Computed values

Q: What does optB88-vdW//rev-vdW-DF2 give for Ru(acac)3 adsorbed on Ru(0001) precovered with 3.1 C2H5 per nm² (1.59 nm² cell, acac: acetylacetonate) (remark: the same calculation in rev-vdW-DF2 missed its lab check on clean surfaces)?
A: The adsorption energy (negative if bound) is -2.88 eV and the change in adsorption energy from the clean surface (positive if weaker) is 0.20 eV.